Computed values

Task: estimate the r2SCAN+rVV10 result for Hf0.5Zr0.5O2 + 6.25 at.% Y (cation basis), orthorhombic Pbca, antipolar, with 1.56% of O sites empty to balance the dopant charge (Hf15Zr15Y2O63 SQS supercell, one configuration, matched to the polar phase's (001) plane at +2% biaxial strain, own lowest-energy orientation).
Answer: Bader charge of Y (average) 2.24 e, Bader charge of Hf (average) 2.73 e, Bader charge of Zr (average) 2.69 e and Bader charge of O (average) -1.36 e